Calculated properties

HSE06 at r²SCAN's lattice gives interstitial H in CuAu-I ordered InGaAs2 in P-4m2 (In and Ga in alternate (001) planes (the real alloy is mostly random), charge +1, Cs symmetry) a d(H–As) at the defect (64-atom host supercell, 1 k-point) of 1.534 Å.